First-principles data

We ran DD-PBE0 on HSE06 geometries on the vacancy-Ge pair (Va(N)–Ge(Al)) in AlN (aluminium nitride) (charge -3, spin 1/2, about Cs symmetry, nucleus: N with 4 Al at 1.80 to 2.14 Å, 3.0 Å from the atom with the most spin) and found that its isotropic part of the nitrogen-14 hyperfine tensor is 4.86 MHz, its ¹⁴N anisotropic hyperfine constant b (A∥ = a + 2b) is 1.08 MHz, its ¹⁴N NQCC is -0.52 MHz and its site spin magnetisation (Voronoi-cell integration) is 0.022 electrons.